crystal  symmetry  system  functional  remark  result
RhF6 adsorbate on Rh(111)  -  -  detailed balance with unit sticking on rev-vdW-DF2  this method missed its lab check on binding energies  log10 of the desorption rate constant in s⁻¹ (200 °C) -26.9; log10 of the desorption rate constant in s⁻¹ (300 °C) -19.5; log10 of the desorption rate constant in s⁻¹ (400 °C) -14.4
gaseous Sc(NH2)  -  name: amidoscandium  r2SCAN-D4//ωB97X-D3(BJ)  not checked against measurements; not a one-electron transition, so may not be a spectrum's first strong band  vertical ionization energy 5.87 eV
amorphous In-Ga-Zn oxide (In:Ga:Zn = 4:2:3)  -  O atom (bonded to 1 In, 1 Ga and 2 Zn; 3.48 Å from the defect) at interstitial H (charge -1; as a hydroxyl; nearest metals Zn at 2.5 Å, In at 2.7 Å, In at 2.7 Å, In at 2.9 Å and Ga at 3.1 Å)  HSE06 on r2SCAN geometries  such values missed their lab check; a learned potential made the glass; it may ionize in a larger cell; metals trap two of the electrons, and in HSE06 such forms are almost never as stable as charge +1  quadrupole coupling C_Q of ¹⁷O 2.47 MHz
bcc W(110) / C11b WSi2(110) junction  -  layers listed bottom to top, 10:4 commensurate supercell, up to 0.5% strain, close-packed directions misaligned by 5° between successive crystals  GGA-PBEsol  the same calculation in r2SCAN missed its lab check; an idealized interface  work of adhesion (between the lower W and the upper WSi2) 4.96 J/m²
4H-SiC  P63mc  Ir on Si's site, on the hexagonal site of Si, net spin 2 μB at charge -1 and 3 μB at charge -2  DD-r2SCAN + one-dimensional multiphonon theory with HSE06 coupling  such values missed their lab check badly, and real capture can be far faster  direct multiphonon capture cross-section at 300 K (electron capture at charge -1) 1.8e-17 cm²
H-terminated Si(110) (one H per top Si atom) with 2.4 H per nm² replaced by F  -  removal of one surface atom as SiF(g), cell area 1.25 nm²  RPBE//r2SCAN+rVV10  not checked against measurements; an upper bound  removal energy (at the easiest site found, with any ligands taken from the surface) 4.61 eV
InGaZnO4  P2/m  Hg on Ga's site, with its cations ordered, net spin 1 μB at charge 0 and 0 μB at charge -1  r²SCAN  -  mass-weighted displacement ΔQ between the charge states (0/-1) 1.85 amu^½ Å; largest displacement of an atom between the charge states (0/-1) 0.15 Å
amorphous In-Ga-Zn oxide (In:Ga:Zn = 1:3:2)  -  Zn atom (neighbours O at 1.93, 1.97, 1.98 and 2.00 Å; nearest metal Ga at 2.68 Å), defect-free, quenched sample 7  LAK ΔSCF on r2SCAN geometries  not checked against measurements; a learned potential made the glass  core-level Zn 2p binding-energy shift (relative to its element's mean in the defect-free film) -0.27 eV
amorphous In-Ga oxide (In:Ga = 1:2)  -  Ga atom (bonded to 5 O; 3.66 Å from the defect) at an O vacancy (charge +2; the missing O was bonded to 2 In and 2 Ga; nearest metals In at 2.1 Å, Ga at 2.4 Å, Ga at 2.5 Å, In at 2.5 Å and Ga at 3.6 Å)  LAK on r2SCAN geometries  such values missed their lab check; a learned potential made the glass  quadrupole coupling C_Q of ⁷¹Ga 13.3 MHz
amorphous In-Ga-Zn oxide (In:Ga:Zn = 2:1:1)  -  O atom (bonded to 1 In, 1 Ga and 1 Zn; 2.44 Å from the defect) at interstitial H (charge +1; as a hydroxyl; nearest metals Zn at 2.3 Å, In at 2.6 Å, In at 2.7 Å, In at 2.9 Å and In at 2.9 Å)  HSE06 on r2SCAN geometries  such values missed their lab check; a learned potential made the glass  quadrupole coupling C_Q of ¹⁷O 5.31 MHz
heavily Cl-doped In2O3 (Ia-3) with 2.08% substitution on the O sublattice (9.5×10²⁰ cm⁻³)  -  regularly spaced neutral dopants, constrained to the pristine r2SCAN cell, no SO coupling  TASK on r2SCAN geometries  not checked against measurements  band velocity relative to the undoped band's (corrected for the array's band folding, at the Fermi surface) 1; spectral weight kept by the unfolded band (at the Fermi surface) 98 %; share of the band on Cl (at the Fermi surface) 0.9 %; share of the band on the replaced atom before doping (at the Fermi surface) 0.9 %
a free-standing (011) film of 5 cation layers cut from antipolar orthorhombic (Pbca) ZrO2  -  indexed on a 10.1 × 5.3 × 5.1 Å cell, bare  one-shot HSE06 on r2SCAN+rVV10 orbitals and geometries  not checked against measurements  surface energy (mean of both faces) 1.6 J/m2; energy relative to the bulk monoclinic (P21/c) phase 783.7 meV per cation; energy of the crystal that it was cut from relative to the bulk monoclinic (P21/c) phase 54.5 meV per cation
gaseous HfCp2H2  -  name: bis(cyclopentadienyl)dihydridohafnium  B2GP-PLYP-D3(BJ)//ωB97X-D3(BJ)  not checked against measurements; an electronic state is unsure  vertical ionization energy 9.02 eV
C  Fd-3m  H migration by the interstitial mechanism, path: the lowest for long-range travel, charge +1  HSE  the same calculation in r2SCAN missed its lab check  migration volume (positive if pressure raises the barrier) -0.7 Å³; slope of the migration barrier with tensile biaxial strain in the (001) plane 37 meV/%; slope of the migration barrier with tensile strain under uniaxial stress along [110] (minimum over orientations) -3 meV/%; slope of the migration barrier with tensile strain under uniaxial stress along [110] (maximum over orientations) 39 meV/%
Ir  Fm-3m  yttrium on the iridium sublattice at the γ_us configuration for (111) slip by 1/6[11-2]  r²SCAN  -  Bader charge of Y (on the site nearest the fault plane) 1.64 e; distance from Y to its nearest atom (on the site nearest the fault plane) 2.738 Å; Bader charge of Y (far from the fault) 1.62 e; distance from Y to its nearest atom (far from the fault) 2.769 Å; relaxation volume (far from the fault) 8.0 Å³
substitutional Zr_Hf defect at the (100) 180° domain wall of Pca2_1 Hf0.5Zr0.5O2  -  tetragonal pattern preserved, polar layers aligned, layered cation ordering alternating along c, charge state 0, defect at (0, 0, 0) in the nonpolar parent cell, one defect per 51 Å² of wall area  r2SCAN+rVV10  not checked against measurements  size of its energy difference between the two domains 0.001 eV
gas-phase dissociation (SiMeCl2)2⁺ → CH3SiClSiCl2CH3⁺ (rearranged) + Cl  -  parent molecule: 1,1,2,2-tetrachloro-1,2-dimethyldisilane  ωB97M-V//ωB97X-D3(BJ)  not checked against measurements  dissociation energy at 0 K 2.38 eV
Ge(001)-(2×1) with no spectator adsorbates around the reaction site  -  reaction BH2* → BH* + H* (decomposition of an adsorbed fragment; the group's H moves to a surface Ge atom that is bonded to its site, and its B atom bonds to a surface Ge atom that is bonded to its site) at neighbouring atoms of two dimers in one row (Ge-BH2 and Ge-H), surface supercell of 2.56 nm²  r2SCAN+rVV10  other bonds change too; the surface rearranged as it relaxed  zero-point correction to the activation barrier (from the start of the path) -0.10 eV; zero-point correction to the reaction energy -0.05 eV
Pca2_1 Hf0.5Zr0.5O2 (100) slab in vacuum (6 cation layers)  -  c as the polar axis, Hf layers alternating with Zr layers, each surface carrying 1 adsorbed HF per 26 Å²  r2SCAN+rVV10  not checked against measurements  surface stress along the cell's 5.04 Å edge (positive if tensile) 0.13 N/m; surface stress perpendicular to the cell's 5.04 Å edge (positive if tensile) -0.01 N/m; magnitude of the shear surface stress along the cell's 5.04 Å edge 2.11 N/m
a-In-Zn-O (cation ratio In:Zn = 5:1)  -  In atom (bonded to 6 O at 2.07 to 2.33 Å), non-defective cell, melt-quench realization 2  LAK on r2SCAN geometries  such values missed their lab check, which had only other elements; a learned potential made the glass  quadrupole coupling C_Q of ¹¹⁵In -182 MHz
ZrAs2  Pnma  r2SCAN structure, axes b < a < c  HSE  -  product ρλ of resistivity and mean free path (constant mean free path, along a) 52.3 ×10⁻¹⁶ Ω m²; product ρλ of resistivity and mean free path (constant mean free path, along b) 87.6 ×10⁻¹⁶ Ω m²; product ρλ of resistivity and mean free path (constant mean free path, along c) 167 ×10⁻¹⁶ Ω m²; product ρλ of resistivity and mean free path (constant mean free path, from the conductivity's mean over directions) 82.2 ×10⁻¹⁶ Ω m²
bixbyite Y2O3(111) after fluorination to 3.1 bridging F atoms per nm²  -  etch step HF(g) → F (on 3 Y) + H (on 1 O) (HF splitting its H-F bond, starting over Y and O), in-plane cell area of 1.94 nm²  rev-vdW-DF2//r2SCAN+rVV10  not checked against measurements  reaction energy (from the separated reactants to the product) -2.19 eV
amorphous SiO2 with 4.1 OH/nm²  -  reaction O-H* + SiCl4 → O-SiCl3* + HCl, 1.45 nm² supercell, gas pressure 10 Pa  transition-state theory on ωB97M-V//r2SCAN+rVV10  r2SCAN+rVV10 missed its lab check on sticking probabilities; one patch of a glass that a learned potential made; the slab has a lower form  log10 of the reverse rate constant in s⁻¹ (250 °C) -0.9; log10 of the reaction probability per collision (250 °C) -10.4
reaction 2 NH2* → NH3* + NH* on Hf/N-terminated HfN(100)  -  -  r2SCAN+rVV10//rev-vdW-DF2  not checked against measurements; the program warned about an electronic state  reaction energy (each species adsorbed separately) 1.15 eV